1. Au4Nb [I4/m]: DFT-PBEsol bulk modulus B 190 GPa
2. ZnSiP2 [Pna2_1], [100] axis strained uniaxially by -0.75%: DFT-r2SCAN average volume per atom 19 Å³/atom
3. CuC2N3 [Pnma], +1% equibiaxial strain in (001): DFT-r2SCAN calculated minimum vertical band gap 2.981 eV
4. AgAuBi8 [C222]: MACE-MPA-0 (machine-learned potential) (remark: without LO-TO splitting) ω_max(Γ) 99 cm⁻¹
5. Ni2BiSbO8 [Immm], on the lattice of Fe2BiSbO8: PBEsol+U density of states N(E) averaged over approximately E_F ± 0.4 eV 0.119 states/eV per atom, maximum spin magnetic moment on a single atom 2.122 Bohr magnetons
6. RuK2Cl6 [P-3m1]: PBEsol+SOC density of states N(E) averaged over approximately E_F ± 0.2 eV 0.554 states/eV per atom, maximum spin magnetic moment on a single atom 1.349 Bohr magnetons, highest atom-resolved orbital moment m_L in absolute value 0.187 Bohr magnetons
7. ZnMnS2 [P3m1], collinear AFM, moments changing sign from one (10-10) plane to the next: DFT (LDA) (remark: doubtful: it includes the strain energy of another functional's geometry) total energy relative to the ferromagnetically initialized calculation -297.5 meV per Mn atom
8. SnCo4Nb8Sb3 [Cm]: DFT-PBEsol formation energy from the elements -0.1 eV per atom
9. ordered Bi2S1.5Te1.5 [Cm], under biaxial strain of +3% in the (0001) plane, other dimensions fixed: DFT (LDA) (remark: doubtful: the gap is so narrow that the bands may be inverted) effective mass of electrons 0.30 m0
10. C8H5ClN4 [P-1], under 1.5 GPa: r2SCAN+D3(BJ) (remark: without LO-TO splitting) ω_max(Γ) 3220 cm⁻¹
11. Al3Sc2BN6 [R3], under biaxial strain of +3% in the (0001) plane, other dimensions fixed: DFT-HSE06 effective mass of electrons 1.39 m0
12. PbSrH6 [R-3]: DFT-PBEsol average volume per atom 11 Å³/atom
13. Zn2MgO3 [I-4m2]: DFT-PBEsol ε(0) 8
14. Co3MnHf2 [R-3m], -1% equibiaxial strain in (0001): DFT-r2SCAN (remark: doubtful) average volume per atom 14 Å³/atom
15. MgGeO3 [Pbca], -2.25% biaxial strain in the (001) plane, other dimensions held: rigid-ion Morse (force field) frequency of the lowest Γ-point optical mode (negative values denote imaginary frequencies) 48.08 cm⁻¹
16. LiUFe4Sb4 [Cmmm]: TASK net magnetization 1.3 μB per atom